{"compound": "hexagonal Si3N4", "space_group": "P63/m", "system": "(10-10) cleavage through a layer of interstitial H, β-Si3N4-type structure, 4.53 H per nm² or 1 per primitive cell of the plane, neutral cell, cut between atomic planes 1.24 Å apart, with Si outermost on both sides", "method": "HSE06 on r²SCAN geometries", "remark": "not checked against measurements; may depend on the slab's thickness", "change in relaxed work of separation per H atom (bulk-to-surface segregation energy, negative if embrittling) [eV]": -3.65, "relative change in relaxed cleavage energy compared with the pristine crystal [%]": -55.0, "ideal work of separation to form two relaxed surfaces [J/m²]": 2.17}